Simulation summary

When Al2BiScO6 (space group R3) is calculated with MS2 (remark: doubtful: it includes the strain energy of another functional's geometry), the energy of mixing from BiAlO3 and ScAlO3 in the R3c structure is 40.40 meV/atom.